Simulation summary

We ran PBEsol on cubic zirconium disulfide (ZrS2) in No. 225 and found that its lowest zone-center optical phonon frequency (negative if imaginary) is 156.1 cm⁻¹.
When anatase titanium dioxide in No. 141 (uniaxial strain ∥ [001]: +2.4%) is calculated with rev-vdW-DF2, the lowest zone-center optical phonon frequency (negative if imaginary) is 135.3 cm⁻¹.
We ran LDA on trigonal Sn2GeSi in No. 156 and found that its lowest zone-center optical phonon frequency (negative if imaginary) is 45.31 cm⁻¹.
When BiSb in R3m is calculated with PBEsol, the lowest zone-center optical phonon frequency (negative if imaginary) is 85.35 cm⁻¹.